GeIn2Te4 [R-3m, no. 166], free-standing 2D crystal, thickness 1 layer / PET-OMat-S (machine-learned potential) (remark: doubtful: it includes the strain energy of another functional's geometry) / formation energy: -0.20 eV atom⁻¹
Ge [I41/amd], under +0.5% of biaxial strain in the (001) plane / PBEsol / a: 4.042 angstrom / unit cell dimension c: 5.664 angstrom
NbOI2 [C2, no. 5], free-standing 2D crystal, thickness 1 layer / r2SCAN+rVV10 / IP: 5.54 eV
ZrSiC2 [R3m, no. 160] / SevenNet-l3i5 (machine-learned potential) / formation energy: 0.08 eV atom⁻¹
Ga2Al2Sb3As [Fmm2, no. 42] / PBE / formation energy: -0.21 eV atom⁻¹
ordered Mg0.75Cd0.25F2 [Pm-3m, no. 221] / PBEsol / static dielectric constant ε0: 10.6
orthorhombic Sr2Si [Pnma, no. 62], (010) face, 5.2 Å slab / PBE / WF: 2.19 eV
SnBiSbTe4, I substituting for Te (next to 3 Bi and 3 Sn) in a sheet, 1 in 16 / PW91 (remark: doubtful) / net μ_spin per cell: 0.061 Bohr magnetons / largest atomic spin magnetic moment: 0.003 Bohr magnetons
ThGeSe [I4/mmm, no. 139], point defect Cl_Se, doped with 10% chlorine / r2SCAN / DOS within ~0.4 eV of EF: 0.229 states/eV per atom
Ti3Co3GeSi2 [P-62m, no. 189] / LDA (remark: doubtful: it includes the strain energy of another functional's geometry) / formation energy: -0.74 eV atom⁻¹
Ti7CrCN3 [C2, no. 5] / MACE-MPA-0 (machine-learned potential) / formation energy: -1.02 eV atom⁻¹
Ga3Te2Se, sheet / PBE / formation energy: -0.43 eV atom⁻¹
beta-Si3N4, (0001) face, 4.4 Å slab / LDA / IP: 6.05 eV
MgInGaSnN4 [Pm, no. 6] / PBEsol / calculated band gap Eg: 0.52 eV
Fe5Ni [Cmmm] / SevenNet-0 (machine-learned potential) / lowest zone-center optical phonon frequency (negative if imaginary): 39.94 cm^-1
MgCdZnO3 (magnesium cadmium zinc oxide) [P2_1/m, no. 11], (100) face, 5.5 Å slab / BLYP / WF: 3.60 eV
ordered Mg0.5Zn0.5O [R-3m, no. 166], point defect N_O, 1 out of 14 / PBE / a: 3.049 angstrom / unit cell dimension c: 14.81 angstrom / average distance from the impurity site to the 6 nearest atoms: 2.136 angstrom / volume change per atom: 0.497 %
Zn2PBr [R3m, no. 160], neutral point defect v_Br, 28-atom simulation cell, with respect to the elemental phases / PBE+D3 / E_f: 3.53 eV
L10 FePt [P4/mmm], neutral Fe-on-Pt antisite, 32-atom cell / PBEsol / DOS within ~0.4 eV of EF: 0.834 states/eV per atom / spin polarization near EF: -36.62 % / net μ_spin per cell: 53.85 Bohr magnetons / largest atomic spin magnetic moment: 2.867 Bohr magnetons
B6N3Sb2P [P31m, no. 157] / PBE / mean atomic volume: 10.9 Å^3/atom
chalcopyrite CuGaSe2, (110) face, 6.0 Å slab / PBE / IP: 5.33 eV
ordered W0.5Mo0.5Te2 [Cm, no. 8], free-standing 2D crystal, thickness 1 layer / HSE06@PBE / EA: 3.21 eV
PbSnO2 (lead tin oxide) [P4mm, no. 99] / r2SCAN+rVV10 / calculated band gap Eg: 0.87 eV
MgCd4S4Te [I-4m2, no. 119] / PET-OMat-S+D3(BJ) (machine-learned potential) / modulus of rigidity (Hill average): 14.26 GPa / E_VRH: 39.33 GPa / C11: 81.92 GPa / C12: 35.61 GPa / C13: 48.64 GPa / C33: 59.38 GPa